Computed values

| Formula | Symmetry | Functional | Result |
|---|---|---|---|
| IrLiCs2Br6 | P-3m1 | DD-RSH-CAM | calculated widest gap near the Fermi level 5.245 eV; calculated gap between filled and empty levels 5.245 eV |
| CaTl2Br4 | C2/m | DFT-PBEsol | bulk modulus 13 GPa |